Computed values

Hf2CrN3 (hafnium chromium nitride) (space group P-3m1)
functional: DFT (PBE)
DOS within ~0.4 eV of EF: 0.323 states/eV per atom
spin polarisation in the vicinity of the Fermi level: -10.72 %
maximum spin magnetic moment on a single atom: 1.814 μ_B

HfTi2N3 (hafnium titanium nitride) (space group P-3m1)
functional: DFT (r2SCAN)
DOS within ~0.4 eV of EF: 0.350 states/eV per atom

VNbS4 (vanadium niobium sulfide) (space group Cmmm)
functional: DFT-LDA
DOS within ~0.4 eV of EF: 0.655 states/eV per atom

MoN (molybdenum nitride) (space group P63/mmc), W atom occupying a Mo lattice site (site 1 of 2), 25% W
functional: r2SCAN+SOC
DOS within ~0.4 eV of EF: 0.357 states/eV per atom